Calculations on an O atom (bonded to 2 In and 1 Zn; to 2 In and 2 Zn without the defect; 2.53 Å from the defect) at interstitial H (charge -1; as H on metal; nearest metals Ga at 1.6 Å, Zn at 1.7 Å, In at 2.9 Å, Zn at 3.0 Å and Zn at 3.5 Å) in amorphous-phase InGaZnO₄ with HSE06 on r2SCAN geometries (remark: such values missed their lab check; a learned potential made the glass; usually not the lowest form at this charge; includes a lasting rearrangement of the glass) yield a C_Q(¹⁷O) of 4.15 MHz.
Calculations on Cr (single atom) / free-standing pristine 1L 1T-ZrS₂ (at the transition state for passing through) with r2SCAN+rVV10 (remark: the spin state depends on the k-mesh) yield a Cr magnetic moment (Hirshfeld) of 2.76 Bohr magnetons and a net spin moment of 2 Bohr magnetons.
Calculations on ion-pair production in the gas phase (e + NiCl(NH₂) → NiCl⁺ + NH₂⁻ + e) with B2GP-PLYP-D3(BJ)//ωB97X-D3(BJ) (remark: not checked against measurements) yield a thermochemical reaction threshold ΔE(0 K) of 11.66 eV.
With r2SCAN+rVV10, we obtain for the band of the Si-F stretch of F bonded to Si (mixed with the motion of the slab's own bonds; 4 modes per cell) on amorphous SiO₂ surface with 4.1 fluorine atoms per square nanometer (1.5 nm² cell) (remark: one small patch, and a learned potential made the glass) an average length of the bonds undergoing the stretching vibration of 1.571 Å and a longitudinal interatomic force constant (Cartesian IFC) of the bond of 33.4 eV/Å².
With rev-vdW-DF2//r2SCAN+rVV10, we obtain for the reaction SiH2I2 → SiH2I* + I* at a full inhibitor layer of (dimethylamino)trimethylsilane (bound by SiMe3(NMe2) → SiC5H14N* + ½ H2; 2.0 per nm²), less one molecule per cell, on clean (110) facet of W (1.48 nm² cell) (remark: not checked against measurements; other bonds change too) an adsorbed-product state energy with respect to the isolated reactants of -5.29 eV.
Calculations on the etch step (*N)2(*NH)Si(NH2) + HF(g) → (*N)2SiF(NH2)···*NH2 (HF adding across the Si-N back bond (to *NH)) on amorphous Si₃N₄ surface terminated with 4.3 NH₂ and 4.3 NH per nm² (at the Si that starts bonded to N at 1.71, N at 1.71, N at 1.81 and N at 1.85 Å, 1.16 nm² cell) with r2SCAN+rVV10 (remark: not checked against measurements; its edge-sharing tetrahedra may be unusually reactive; one patch of a glass that a learned potential made; one site of one small amorphous model; other bonds change too; the surface is metastable, as it has a lower form) yield a reaction energy ΔE_r (product relative to isolated reactants) of -2.89 eV.
Calculations on oxygen vacancy (V_O) in amorphous indium gallium zinc oxide with In:Ga:Zn = 3:1:1 (mean over 3 sites with 2 In + 1 Ga around the O site) with HSE (remark: a learned potential made the glass; not checked against measurements; the RPA puts such levels lower in energy; leaves out sites that trap nothing; some of its traps are shallow in r2SCAN, and may ionise in a larger cell) yield a (2+/0) transition level below the conduction band of -0.23 eV and an E_C − ε(+2/0) after any downhill hop in each charge state of -0.21 eV.
Calculations on the reaction Cu* + AlCl3(g) → [1 Al in Cu's place, with 1 Cl adsorbed]* + CuCl2(g) at a top Cu atom (originally bonded to 3 O) on clean (111) surface of CuO (1.39 nm² cell) with rev-vdW-DF2//r2SCAN+rVV10 (remark: not checked against measurements; a lower magnetic state may exist; its electronic state is in doubt; r2SCAN+rVV10 distorts this crystal's cell) yield a conversion-step reaction energy (negative = exothermic) of -0.39 eV.